{"formula": "slab model of the orthorhombic Pca21 Hf0.5Zr0.5O2 (011) surface (free-standing, 8 cation layers)", "case": "[001] polar axis, Hf and Zr on alternating atomic planes, adsorption of 3 H2O per face plus transfer of 1 H⁺ from the positive to the negative face in each 37 Å² cell", "xc": "LDA on r2SCAN+rVV10 geometries", "remark": "not checked against measurements", "E_surf (mean of both faces, relative to the crystal and free H2O at 0 K) [J m⁻²]": -0.5, "energy with respect to the bulk monoclinic (P21/c) phase and isolated H2O at 0 K [meV per cation]": -106.4}